First-principles data

Within transition-state theory on r2SCAN+rVV10, the reaction AsH3(g) → AsH2* + H* (dissociative adsorption) at the two atoms of one dimer (bare Si and bare Si) on clean Si(001)-2×1 at an in-plane strain of −1.5% (surface cell area 2.29 nm²) (remark: this method missed its lab check on barriers) is found to have a log10 of the rate of crossing the barrier in s⁻¹ (from the gas at 1 Torr, per free site, 600 °C) of 4.5, a log10 of the rate of crossing the barrier in s⁻¹ (from the gas at 1 Torr, per free site, 800 °C) of 4.2, a log10 of the rate of crossing the barrier in s⁻¹ (from the gas at 1 Torr, per free site, 1000 °C) of 4.0, a log10 of the rate constant of crossing the barrier in s⁻¹ (from the adsorbed state, 400 °C) of 8.5, a log10 of the rate constant of crossing the barrier in s⁻¹ (from the adsorbed state, 600 °C) of 9.5 and a log10 of the rate constant of crossing the barrier in s⁻¹ (from the adsorbed state, 800 °C) of 10.1.